{"formula": "tetragonal iron orthotantalate (FeTaO4)", "sg": "I-4m2, #119", "case": "under biaxial strain of -3.6% in the (001) plane", "xc": "r²SCAN+rVV10", "elastic strain energy [meV/atom]": 32.16, "mean in-plane stress (negative in compression) [GPa]": -11.42}